AlCaMgN4P (Pc) / r2SCAN / bulk elastic modulus 153 GPa
Zn2AsBr (I-42d) / r2SCAN+rVV10 / bulk elastic modulus 45 GPa